Calculated properties

crystal	symmetry	theory	electric field gradient Vzz at Zn [×10²¹ V/m²]	Zn quadrupolar asymmetry parameter ηQ	abs(CQ) for Zn [MHz]	highest Zn NQR frequency [MHz]	electric field gradient Vzz at B [×10²¹ V/m²]	B quadrupolar asymmetry parameter ηQ
B2O16S4Zn	P21/c	r2SCAN	-3.56	0.49	10.5	3.02	0.48	0.59